Crystal & Case & Theory & Remark & Hf-177 isotropic HFCC [MHz] & ¹⁷⁷Hf dipolar HFC A$_{dip}$ (A∥ = A$_{iso}$ + 2A_dip) [MHz] \\
\hline
baddeleyite-type HfO$_{2}$ & oxygen vacancy paired with a lanthanum substitutional on hafnium, charge -2, spin 1/2, on the O site with 3 Hf at a mean 2.08 Å, about C1 symmetry, nucleus: Hf with 7 O at 2.05 to 2.24 Å, 3.53 Å from the atom with the most spin & DD-PBE0 on HSE06 geometries & hardly checked against measurements for such a metal; the orbital term is left out, and may be large; the isotropic part lacks core polarization & 14.7 & 0.59 \\